a-InZnO (In:Zn = 1:5), Zn atom (bonded to 4 O; 2.76 Å from the defect) at interstitial H (charge +1; as a hydroxyl; nearest metals Zn at 2.3 Å, Zn at 2.4 Å, Zn at 2.8 Å, Zn at 2.8 Å and Zn at 2.8 Å) by HSE06 on r²SCAN geometries (remark: such values missed their lab check; a learned potential made the glass) => quadrupole coupling C_Q of ⁶⁷Zn 24.5 MHz
amorphous Ga-Zn oxide (Ga:Zn = 1:5), Zn atom (bonded to 4 O; 3.60 Å from the defect) at interstitial H (charge -1; as H on metal; nearest metals Zn at 1.7 Å, Zn at 1.7 Å, Ga at 2.9 Å, Zn at 3.2 Å and Zn at 3.2 Å) by HSE06 on r²SCAN geometries (remark: such values missed their lab check; a learned potential made the glass; usually not the lowest form at this charge) => quadrupole coupling C_Q of ⁶⁷Zn 19.4 MHz
a-GaZnO (Ga:Zn = 2:1), Zn atom (bonded to 4 O; 3.60 Å from the defect) at an O vacancy holding two H (charge 0; as two H on metals; the missing O was bonded to 2 Ga and 2 Zn; nearest metals Ga at 2.2 Å, Ga at 2.4 Å, Zn at 2.5 Å, Zn at 2.6 Å and Ga at 3.6 Å) by r2SCAN (remark: such values missed their lab check; a learned potential made the glass) => quadrupole coupling C_Q of ⁶⁷Zn 25.6 MHz, field-gradient asymmetry η 0.48
amorphous In-Ga-Zn oxide (In:Ga:Zn = 2:1:3), Zn atom (bonded to 4 O; 2.57 Å from the defect) at an O vacancy holding two H (charge +2; as one H on metal and a hydroxyl; the missing O was bonded to 2 In and 2 Zn; nearest metals In at 2.1 Å, In at 2.2 Å, Zn at 2.6 Å, Zn at 3.1 Å and Zn at 3.2 Å) by r2SCAN (remark: such values missed their lab check; a learned potential made the glass) => quadrupole coupling C_Q of ⁶⁷Zn -22.8 MHz, field-gradient asymmetry η 0.86
a-GaZnO (Ga:Zn = 1:1), Zn atom (bonded to 4 O; 3.53 Å from the defect) (the lower in coupling of 2 such) at an O vacancy holding one H (charge -1; as H on metal; the missing O was bonded to 2 Ga and 1 Zn; nearest metals Ga at 1.7 Å, Ga at 2.0 Å, Zn at 2.2 Å, Ga at 3.6 Å and Ga at 3.6 Å) by LAK on r²SCAN geometries (remark: such values missed their lab check; a learned potential made the glass; metals trap two of the electrons) => quadrupole coupling C_Q of ⁶⁷Zn 9.9 MHz
a-GaZnO (Ga:Zn = 1:2), Zn atom (bonded to 4 O; 2.89 Å from the defect) at an O vacancy holding two H (charge +2; as one H on metal and a hydroxyl; the missing O was bonded to 2 Ga and 1 Zn; nearest metals Ga at 1.9 Å, Ga at 1.9 Å, Ga at 2.9 Å, Zn at 3.0 Å and Zn at 3.3 Å) by r2SCAN (remark: such values missed their lab check; a learned potential made the glass) => quadrupole coupling C_Q of ⁶⁷Zn 23.6 MHz, field-gradient asymmetry η 0.53
a-InZnO (In:Zn = 1:2), Zn atom (bonded to 3 O; to 4 O without the defect; 1.71 Å from the defect) at an O vacancy (charge 0; the missing O was bonded to 2 In and 2 Zn; nearest metals Zn at 1.7 Å, In at 2.1 Å, In at 2.1 Å, Zn at 2.7 Å and Zn at 3.3 Å) by r2SCAN (remark: such values missed their lab check; a learned potential made the glass; it may ionize in a larger cell) => quadrupole coupling C_Q of ⁶⁷Zn 20.0 MHz, field-gradient asymmetry η 0.80